Simulation summary

vdW-DF-cx run on WMoS4 (space group R3m, #160), neutral v_W, calculated in a cell of 24 atoms (remark: doubtful) finished: total spin moment per cell = 0.165 μB, highest spin moment of any atom = 0.019 μB
PBE+D3(BJ) run on HfSnPtSe6 (space group P3m1, #156), Bi_Sn, 1 in every 4 substituted (remark: doubtful) finished: total spin moment per cell = 0.454 μB, highest spin moment of any atom = 0.027 μB
HSE06 run on GeSi3O8 (space group P2/m, #10), neutral v_Ge, calculated in a cell of 48 atoms finished: total spin moment per cell = 4 μB, highest spin moment of any atom = 0.463 μB
r2SCAN+rVV10 run on SrTiO3 (space group R3m, #160), Bi_Ti, 1 in every 7 substituted finished: total spin moment per cell = 1 μB, highest spin moment of any atom = 0.130 μB
HSE06 run on AlGaAs2 (space group Cm, #8), Hg_Ga (site 3 of 3), 1 in every 9 substituted (remark: doubtful) finished: total spin moment per cell = 1 μB
PBEsol run on Ruddlesden–Popper Sr3Ti2O7 (space group I4/mmm, #139), La_Sr (12-fold site), 1 in every 6 substituted (remark: doubtful: the moment doesn't fit the electron count, so bands are partly filled on this k-mesh) finished: total spin moment per cell = 0.691 μB, highest spin moment of any atom = 0.147 μB
r2SCAN+rVV10 run on pyrochlore Y2Hf2O7, In_Hf, 1 in every 8 substituted finished: total spin moment per cell = 1 μB, highest spin moment of any atom = 0.120 μB
PBE run on Cd8SSe4Te3 (space group P3m1, #156), Au_Cd (site 7 of 8), dopant: Au, 4.17% (remark: doubtful: the moment doesn't fit the electron count, so bands are partly filled on this k-mesh) finished: total spin moment per cell = 0.529 μB, highest spin moment of any atom = 0.066 μB
PBE+D3 run on Sn3SiC4 (space group P-43m, #215), neutral v_C, calculated in a cell of 32 atoms (remark: doubtful: the moment doesn't fit the electron count, so bands are partly filled on this k-mesh) finished: total spin moment per cell = 0.672 μB, highest spin moment of any atom = 0.105 μB
PBE run on willemite-II Si3N4 (space group I-43d), neutral Si-on-N antisite, 28-atom cell finished: total spin moment per cell = 1 μB, highest spin moment of any atom = 0.231 μB
r2SCAN run on In2GaN3 (space group P3m1), neutral In interstitial, 36-atom cell (remark: doubtful: the moment doesn't fit the electron count, so bands are partly filled on this k-mesh) finished: total spin moment per cell = 0.840 μB, highest spin moment of any atom = 0.118 μB
PBE run on CoRu7Ge4Si4 (space group P1, #1), near pair finished: total spin moment per cell = 2 μB, highest spin moment of any atom = 0.824 μB